a-InGaZnO4 at a low density of 5.24 g/cm³, O atom (neighbours Ga at 1.79 Å (which has 4 O), Ga at 1.87 Å (5 O), Zn at 1.91 Å (4 O)), defect-free, melt-quenched sample 3, broadened by 1 eV, energy scale aligned to the experimental peak of ZnO
functional: r2SCAN with a full core hole
remark: such values missed their lab check; a learned potential made the glass
O K-edge absorption threshold (taken at a cross-section of 0.25 Mb): 532.92 eV
O K-edge absorption centroid position in the 528–548 eV window: 538.99 eV
energy of the 1st of 3 peaks in the oxygen K-edge X-ray absorption spectrum: 535.4 eV
O K-edge absorption peak energy (2nd of 3 peaks): 538.0 eV
energy of the 3rd of 3 peaks in the O K-edge XAS spectrum: 542.9 eV